First-principles data

a collision-limit estimate on ωB97M-V//PBE0-D3(BJ) predicts that the gas-phase reaction ZrCl3(OMe) → ZrCl2(OMe) + Cl (remark: not checked against measurements) has a log10 of an upper bound on the high-pressure rate constant in s⁻¹ (200 °C) of -35.5, a log10 of an upper bound on the high-pressure rate constant in s⁻¹ (300 °C) of -26.2 and a log10 of an upper bound on the high-pressure rate constant in s⁻¹ (400 °C) of -19.7.